Calculated properties

* C$_{5}$H$_{10}$N$_{10}$O$_{2}$ (P$\bar{1}$): rVV10 (remark: doubtful: the cell isn't fully relaxed) computed band-gap energy 3.05 eV